DFT results

Al in place of Si at the interface of Er3Si5(11-21) on Si(001), 0.42×10¹⁴ per cm²; DFT-r2SCAN (remark: another sort of site lies lower; an idealized interface; this method failed its lab check); ΔE_seg (bulk Si → interface): -0.99 eV; impurity segregation energy (interface minus bulk Er3Si5): 0.15 eV; ΔΦ_Bn (doped − undoped): -0.01 eV
SnSe(100) [Pnma] with a tetragonal Sn(110) overlayer; r2SCAN+rVV10; minimum atom–atom distance between film and substrate: 3.24 Å; interface dipole potential: 0.11 eV